[HSE06] V_Ga near the Al₂O₃/In₀.₅Ga₀.₅As(001) interface with As termination, 5.4 Å from interface 2 on the In₀.₅Ga₀.₅As side, lower As-terminated In₀.₅Ga₀.₅As (001) abutting Al₂O₃, 4×As coordination (remark: one site in one model; the defect moves or rebonds away from this site): integrated spin density in charge state +1 = 0.00 Bohr magnetons, minimum arsenic–arsenic separation across the vacancy in the +1 charge state = 2.48 Å
[HSE06] O on C's site with added H near the interface of nitrided SiO2 on the polar faces of 4H-SiC, nitrided SiO₂/4H-SiC interface 1 (Si face, (0001)), 6.8 Å into the 4H-SiC (remark: one site in one model): integrated spin density in charge state +2 = 1 Bohr magnetons, largest Hirshfeld atomic magnetic moment, on Si, in charge state +2 = 0.23 Bohr magnetons
[HSE06] N on O's site near the interface of Al2O3 on GaN(0001), 1.1 Å into the amorphous Al2O3 from interface 1, the Ga face, (0001), of GaN against Al2O3, at a site bonded to 2 Al + 1 Ga (remark: one site in one model): integrated spin density in charge state +5 = 0.00 Bohr magnetons, d_min of the N atom (bond to O, q = +5) = 1.106 Å, Q(N) from IAO analysis, charge state +5 = 0.39 e
[HSE06] an O vacancy near the interface of SiO2 on Si(111), 1.9 Å into the amorphous SiO2 from interface 1, at a site bonded to 2 Si (remark: one site in one model): integrated spin density in charge state 0 = 0.00 Bohr magnetons, minimum silicon–silicon separation across the vacancy in the 0 charge state = 2.36 Å
[HSE06] nitrogen substituting for oxygen near the interface of amorphous HfO₂ on amorphous InGaZn₄O₇, 4.0 Å from interface 2 in a-InGaZn₄O₇, coordinated by 1 Ga and 2 Zn (remark: one site in one model): integrated spin density in charge state +3 = 2 Bohr magnetons, d_min of the N atom (bond to O, q = +3) = 1.230 Å, Q(N) from IAO analysis, charge state +3 = -0.19 e, largest Hirshfeld atomic magnetic moment, on N, in charge state +3 = 1.02 Bohr magnetons
[HSE06] regular Si-Si bond with added N near the interface of SiO₂ on Si₀.₇₅Ge₀.₂₅(001) strained to Si, depth in Si₀.₇₅Ge₀.₂₅ = 1.6 Å, relative to interface 1 (remark: one site in one model; its rebonding leaves an atom further out short of a bond): integrated spin density in charge state 0 = 1 Bohr magnetons, d_min of the N atom (bond to Si, q = 0) = 1.724 Å, Q(N) from IAO analysis, charge state 0 = -1.10 e, largest Hirshfeld atomic magnetic moment, on Ge, in charge state 0 = 0.34 Bohr magnetons
[HSE06] (V_O + N) near the interface of amorphous SiO₂ with overlying monoclinic HfO₂(001), d = 5.9 Å from interface 1 into m-HfO₂ (remark: one site in one model): integrated spin density in charge state +4 = 1 Bohr magnetons, d_min of the N atom (bond to O, q = +4) = 1.333 Å, Q(N) from IAO analysis, charge state +4 = 0.08 e, largest Hirshfeld atomic magnetic moment, on N, in charge state +4 = 0.47 Bohr magnetons
[HSE06] Ga3-coordinated S that takes the place of an N dangling-bond atom near the interface of SiO₂ deposited on polar-face Al₀.₂₅Ga₀.₇₅N, 1.1 Å into the Al₀.₂₅Ga₀.₇₅N from its (000-1) nitrogen-face interface with SiO₂ (interface 2) (remark: one site in one model): integrated spin density in charge state 0 = 0.00 Bohr magnetons, d_min of the S atom (bond to Ga, q = 0) = 2.192 Å, Q(S) from IAO analysis, charge state 0 = -0.15 e
[HSE06] interstitial Zn near the interface of amorphous SiO₂ on amorphous InGaZnO₄ (model 2), 0.7 Å from interface 1 in a-SiO₂, bonded to 4 O for q = +2 and to 4 O for q = 0 (remark: one site in one model): integrated spin density in charge state +1 = 1 Bohr magnetons, d_min of the Zn atom (bond to O, q = +1) = 2.093 Å, Q(Zn) from IAO analysis, charge state +1 = 1.54 e, largest Hirshfeld atomic magnetic moment, on In, in charge state +1 = 0.47 Bohr magnetons
[HSE06] N on O's site with added H near the interface of amorphous Al2O3 on β-Ga2O3(-201), interface 1, 3.3 Å deep in β-Ga₂O₃ (remark: one site in one model): integrated spin density in charge state +2 = 0.00 Bohr magnetons
[HSE06] H_i near the a-La₂O₃/a-HfO₂ interface, 1.2 Å deep in the amorphous La₂O₃ measured from interface #1, number of bonds: 1 to O for charge +1 e, 3 to La for charge -1 e (remark: one site in one model; the H stays a proton, with its electrons on the stack's own atoms): integrated spin density in charge state 0 = 1 Bohr magnetons, d_min of the H atom (bond to O, q = 0) = 0.984 Å, Q(H) from IAO analysis, charge state 0 = 0.30 e, largest Hirshfeld atomic magnetic moment, on La, in charge state 0 = 0.19 Bohr magnetons